DFT results

Within DFT-PBE, the (100) surface of ZrO2 (P42/nmc) (16.3 Å film) is found to have an ionization potential (IP) of 5.67 eV.

Within DFT-PBE, a (010)-oriented surface of indium gallium aluminum nitride InGaAl2N4 (Cm, #8) (slab thickness = 4.9 Å) is found to have an ionization potential (IP) of 5.28 eV.

A (11-20)-oriented surface of gallium vanadium carbide GaVC2 (P6_3mc, #186) (slab thickness = 4.9 Å) was studied in DFT-PBEsol, where its ionization potential (IP) equals 4.54 eV.

Within vdW-DF-cx, a two-dimensional crystal of silicon monoarsenide is found to have an ionization potential (IP) of 5.57 eV.

Within DFT-r2SCAN, the (11-20) surface of alpha-AgGaO2 (R-3m) (6.0 Å film) is found to have an ionization potential (IP) of 5.52 eV.

Within PBE+D3(BJ), a (010)-oriented surface of gallium aluminum antimonide Ga2Al3Sb5 (Cm, #8) (slab thickness = 8.8 Å) is found to have an ionization potential (IP) of 4.79 eV.

an Al2AsP(11-20) slab (P3m1, #156) (slab thickness = 5.9 Å) was studied in DFT (LDA), where its ionization potential (IP) equals 5.66 eV.

The (11-20) surface of In5P3Sb2 (R3m) (6.5 Å film) was studied in PBE+D3(BJ), where its ionization potential (IP) equals 4.95 eV.

Within WC, a Cd-for-Mg substitution (CdMg) in a sheet of MgH2O2 (substituted fraction x = 1/7) is found to have an ionization potential (IP) of 4.23 eV.

A two-dimensional crystal of hafnium zirconium selenide Hf3ZrSe8 (C2/m, #12) (1 monolayer) was studied in optB88-vdW, where its ionization potential (IP) equals 5.92 eV.

Within DFT (LDA), a B1 lead monoselenide(001) slab (slab thickness = 9.3 Å) is found to have an ionization potential (IP) of 4.60 eV.

The (110) surface of chalcopyrite CdSnP2 (I-42d) (4.2 Å film) was studied in HSE06@PBE, where its ionization potential (IP) equals 5.97 eV.